Computed values

Crystal & System & Theory & Remark & Binding energy of the Ir 4f7/2 photoemission line (zero at the Fermi level, calibrated using one measured line) [eV] & Ir 4f7/2 binding energy shift relative to the substrate peak [eV] \\
\hline
bare Ir(111) & surface Ir atom (bonded to 9 Ir, and to F of the adsorbate; level with the adsorbate-free surface's top heavy atom; one of 3 alike) beside reacted SF6 (split into F3S (on Ir) and 3 × F (on Ir)), coverage 0.98 per nm² & RPBE ΔSCF on r²SCAN+rVV10 geometries & its lab check passed, but had no case like this; other products may be lower & 60.88 & 0.07 \\